Simulation summary

| Crystal | Symmetry | Theory | Remark | Energy of mixing from Ba4PtP and Ba4PdP in the P2/m structure [meV/atom] |
|---|---|---|---|---|
| Ba8PdPtP2 | C2/m, no. 12 | optB88-vdW | doubtful: it includes the strain energy of another functional's geometry | -0.200 |